DFT results

1. Ca(NH3)2(BH4)2 (Pbcn): r2SCAN+rVV10 in-plane electron mass 0.72 mₑ, DOS effective mass m_d* of the conduction band 0.77 mₑ, effective conduction band density of states (300 K) 1.7e+19 cm^-3, energy separation to the next conduction band 0.28 eV, effective hole mass 2.6 mₑ, in-plane effective mass of holes 4.5 mₑ
2. C12H10Li2N4O10 (P21/m): r2SCAN+rVV10 in-plane electron mass 3.4 mₑ, DOS effective mass m_d* of the conduction band 4.6 mₑ, effective conduction band density of states (300 K) 2.5e+20 cm^-3, energy separation to the next conduction band 0.00 eV, effective hole mass 7.4 mₑ, in-plane effective mass of holes 8.0 mₑ
3. CaSn2S5 (Pmmn): r2SCAN+rVV10 in-plane electron mass 0.30 mₑ, DOS effective mass m_d* of the conduction band 0.37 mₑ, effective conduction band density of states (300 K) 5.5e+18 cm^-3, energy separation to the next conduction band 0.05 eV, effective hole mass 1.2 mₑ, in-plane effective mass of holes 1.2 mₑ
4. AgBr7 (P-1): r2SCAN+rVV10 in-plane electron mass 0.39 mₑ, DOS effective mass m_d* of the conduction band 1.6 mₑ, effective conduction band density of states (300 K) 4.9e+19 cm^-3, energy separation to the next conduction band 0.14 eV, effective hole mass 2.5 mₑ, in-plane effective mass of holes 2.3 mₑ
5. CaCl2·2H2O (Pbcn): r2SCAN+rVV10 in-plane electron mass 0.49 mₑ, DOS effective mass m_d* of the conduction band 0.46 mₑ, effective conduction band density of states (300 K) 7.9e+18 cm^-3, energy separation to the next conduction band 0.91 eV, effective hole mass 3.6 mₑ, in-plane effective mass of holes 2.5 mₑ
6. C7H2AgI3O2 (P21/c): r2SCAN+rVV10 in-plane electron mass 0.74 mₑ, DOS effective mass m_d* of the conduction band 0.91 mₑ, effective conduction band density of states (300 K) 2.2e+19 cm^-3, energy separation to the next conduction band 0.27 eV, effective hole mass 4.8 mₑ, in-plane effective mass of holes 3.3 mₑ
7. MnS2 (P21/m): r2SCAN+rVV10 in-plane electron mass 0.76 mₑ, DOS effective mass m_d* of the conduction band 1.7 mₑ, effective conduction band density of states (300 K) 5.5e+19 cm^-3, energy separation to the next conduction band of the same spin 0.16 eV, effective hole mass 0.59 mₑ, in-plane effective mass of holes 0.41 mₑ
8. PtO2(O2) (C2/m): r2SCAN+rVV10 in-plane electron mass 2.3 mₑ, DOS effective mass m_d* of the conduction band 8.0 mₑ, effective conduction band density of states (300 K) 5.6e+20 cm^-3, energy separation to the next conduction band of the same spin 0.02 eV, effective hole mass 4.3 mₑ, in-plane effective mass of holes 2.9 mₑ
9. SrZrBr6 (C2/m): r2SCAN+rVV10 in-plane electron mass 2.0 mₑ, DOS effective mass m_d* of the conduction band 2.9 mₑ, effective conduction band density of states (300 K) 1.2e+20 cm^-3, energy separation to the next conduction band 0.07 eV, effective hole mass 3.9 mₑ, in-plane effective mass of holes 4.4 mₑ
10. Tl2Cd(TeO3)2 (C2/m): r2SCAN+rVV10 in-plane electron mass 0.47 mₑ, DOS effective mass m_d* of the conduction band 0.71 mₑ, effective conduction band density of states (300 K) 1.5e+19 cm^-3, energy separation to the next conduction band 1.17 eV, effective hole mass 1.4 mₑ, in-plane effective mass of holes 2.7 mₑ
11. N2TeSe2 (C2/m): r2SCAN+rVV10 in-plane electron mass 0.14 mₑ, DOS effective mass m_d* of the conduction band 0.57 mₑ, effective conduction band density of states (300 K) 1.1e+19 cm^-3, energy separation to the next conduction band 0.70 eV, effective hole mass 0.85 mₑ, in-plane effective mass of holes 0.57 mₑ
12. BiICl4 (C2/c): r2SCAN+rVV10 in-plane electron mass 1.1 mₑ, DOS effective mass m_d* of the conduction band 4.7 mₑ, effective conduction band density of states (300 K) 2.6e+20 cm^-3, energy separation to the next conduction band 0.00 eV, effective hole mass 2.7 mₑ, in-plane effective mass of holes 2.7 mₑ
13. CuP4Se4I (Cmce): r2SCAN+rVV10 in-plane electron mass 1.5 mₑ, DOS effective mass m_d* of the conduction band 3.4 mₑ, effective conduction band density of states (300 K) 1.6e+20 cm^-3, energy separation to the next conduction band 0.00 eV, effective hole mass 1.1 mₑ, in-plane effective mass of holes 0.80 mₑ
14. C10H12CdN10O4S2 (P21/c): r2SCAN+rVV10 in-plane electron mass 34 mₑ, DOS effective mass m_d* of the conduction band 14 mₑ, effective conduction band density of states (300 K) 1.3e+21 cm^-3, energy separation to the next conduction band 0.00 eV, effective hole mass 12 mₑ, in-plane effective mass of holes 8.1 mₑ
15. GeSe (Pmmn): r2SCAN meta-GGA in-plane electron mass 0.15 mₑ, DOS effective mass m_d* of the conduction band 0.62 mₑ, effective conduction band density of states (300 K) 1.2e+19 cm^-3, energy separation to the next conduction band 0.00 eV, effective hole mass 0.11 mₑ, in-plane effective mass of holes 0.098 mₑ
16. MnTcCl6 (C2): r2SCAN+U+rVV10 in-plane electron mass 2.4 mₑ, DOS effective mass m_d* of the conduction band 8.2 mₑ, effective conduction band density of states (300 K) 5.9e+20 cm^-3, energy separation to the next conduction band of the same spin 0.13 eV, effective hole mass 16 mₑ, in-plane effective mass of holes 12 mₑ
17. Hg2AsBr (Pmma): r2SCAN+rVV10 in-plane electron mass 0.084 mₑ, DOS effective mass m_d* of the conduction band 0.15 mₑ, effective conduction band density of states (300 K) 1.4e+18 cm^-3, energy separation to the next conduction band 0.89 eV, effective hole mass 0.47 mₑ, in-plane effective mass of holes 0.33 mₑ
18. C10H8CoN6O4S2 (P-1): r2SCAN+rVV10 in-plane electron mass 2.0 mₑ, DOS effective mass m_d* of the conduction band 2.1 mₑ, effective conduction band density of states (300 K) 7.9e+19 cm^-3, energy separation to the next conduction band of the same spin 0.04 eV, effective hole mass 2.2 mₑ, in-plane effective mass of holes 7.2 mₑ
19. Bi2IrS4Br (C2/m): r2SCAN+rVV10 in-plane electron mass 0.45 mₑ, DOS effective mass m_d* of the conduction band 0.47 mₑ, effective conduction band density of states (300 K) 8.1e+18 cm^-3, energy separation to the next conduction band 0.51 eV, effective hole mass 0.51 mₑ, in-plane effective mass of holes 0.39 mₑ
20. Hg2TcCl8 (C2/m): r2SCAN+rVV10 in-plane electron mass 12 mₑ, DOS effective mass m_d* of the conduction band 13 mₑ, effective conduction band density of states (300 K) 1.2e+21 cm^-3, energy separation to the next conduction band of the same spin 0.00 eV, effective hole mass 9.4 mₑ, in-plane effective mass of holes 10 mₑ
21. BiS2 (P21): r2SCAN+rVV10 in-plane electron mass 0.43 mₑ, DOS effective mass m_d* of the conduction band 0.48 mₑ, effective conduction band density of states (300 K) 8.3e+18 cm^-3, energy separation to the next conduction band 1.02 eV, effective hole mass 0.79 mₑ, in-plane effective mass of holes 0.69 mₑ
22. InCrBr6 (C2): r2SCAN+U+rVV10 in-plane electron mass 13 mₑ, DOS effective mass m_d* of the conduction band 11 mₑ, effective conduction band density of states (300 K) 9.1e+20 cm^-3, energy separation to the next conduction band of the same spin 0.01 eV, effective hole mass 2.6 mₑ, in-plane effective mass of holes 3.4 mₑ
23. N2TeS2 (C2/m): r2SCAN+rVV10 in-plane electron mass 0.17 mₑ, DOS effective mass m_d* of the conduction band 0.73 mₑ, effective conduction band density of states (300 K) 1.6e+19 cm^-3, energy separation to the next conduction band 0.86 eV, effective hole mass 1.1 mₑ, in-plane effective mass of holes 0.70 mₑ
24. LiSO3Br (C2/m): r2SCAN+rVV10 in-plane electron mass 2.9 mₑ, DOS effective mass m_d* of the conduction band 1.6 mₑ, effective conduction band density of states (300 K) 5e+19 cm^-3, energy separation to the next conduction band 0.39 eV, effective hole mass 2.8 mₑ, in-plane effective mass of holes 2.1 mₑ
25. InSnF3 (Cmcm): r2SCAN+rVV10 in-plane electron mass 0.44 mₑ, DOS effective mass m_d* of the conduction band 1.1 mₑ, effective conduction band density of states (300 K) 2.8e+19 cm^-3, energy separation to the next conduction band 1.83 eV, effective hole mass 1.8 mₑ, in-plane effective mass of holes 2.0 mₑ
26. CdMn5Cl12 (C2/m): r2SCAN+U+rVV10 in-plane electron mass 1.3 mₑ, DOS effective mass m_d* of the conduction band 4.6 mₑ, effective conduction band density of states (300 K) 2.5e+20 cm^-3, energy separation to the next conduction band of the same spin 0.03 eV, energy of the opposite-spin conduction band minimum above the CBM 0.04 eV, effective hole mass 3.1 mₑ
27. Zn2(O2)F4 (Cm): r2SCAN+rVV10 in-plane electron mass 4.4 mₑ, DOS effective mass m_d* of the conduction band 7.3 mₑ, effective conduction band density of states (300 K) 4.9e+20 cm^-3, energy separation to the next conduction band of the same spin 0.29 eV, effective hole mass 11 mₑ, in-plane effective mass of holes 7.5 mₑ
28. MgSnF4 (C2): r2SCAN+rVV10 in-plane electron mass 0.87 mₑ, DOS effective mass m_d* of the conduction band 5.2 mₑ, effective conduction band density of states (300 K) 3e+20 cm^-3, energy separation to the next conduction band 0.52 eV, effective hole mass 1.6 mₑ, in-plane effective mass of holes 1.1 mₑ
29. NdBr2Cl (Cmcm): r2SCAN+rVV10 in-plane electron mass 1.4 mₑ, DOS effective mass m_d* of the conduction band 1.3 mₑ, effective conduction band density of states (300 K) 3.6e+19 cm^-3, energy separation to the next conduction band 0.20 eV, effective hole mass 1.3 mₑ, in-plane effective mass of holes 0.96 mₑ
30. C12H12CdN10O2 (P21/c): r2SCAN+rVV10 in-plane electron mass 6.9 mₑ, DOS effective mass m_d* of the conduction band 6.3 mₑ, effective conduction band density of states (300 K) 3.9e+20 cm^-3, energy separation to the next conduction band 0.00 eV, effective hole mass 3.4 mₑ, in-plane effective mass of holes 2.3 mₑ
31. SnGe2As3 (C2/m): r2SCAN+rVV10 in-plane electron mass 0.10 mₑ, DOS effective mass m_d* of the conduction band 0.11 mₑ, effective conduction band density of states (300 K) 9.5e+17 cm^-3, energy separation to the next conduction band 0.20 eV, effective hole mass 0.30 mₑ, in-plane effective mass of holes 0.47 mₑ
32. CuVP2S6 (P1): r2SCAN+rVV10 in-plane electron mass 7.3 mₑ, DOS effective mass m_d* of the conduction band 5.3 mₑ, effective conduction band density of states (300 K) 3e+20 cm^-3, energy separation to the next conduction band of the same spin 0.87 eV, energy of the opposite-spin conduction band minimum above the CBM 0.99 eV, effective hole mass 2.7 mₑ